Simulation summary

| compound | functional | remark | result |
|---|---|---|---|
| amorphous Si50Al36Ca14 oxynitride with 30% N | r2SCAN+rVV10 | a learned potential made the glass | mass density (ρ) 2.880 g/cm3; modulus of elasticity in tension 128 GPa; avg. CN of cations 4.42; average nearest-neighbor bond length 1.878 Å; energy of formation from the elements -2.51 eV atom⁻¹ |
| melt-quenched amorphous Si0.54Al0.26Y0.2O0.641N0.753 | r2SCAN with HSE06's shift | a learned potential made the glass | computed optical band gap E_g from the Tauc plot 4.44 eV; n (λ = 633 nm) 1.932 |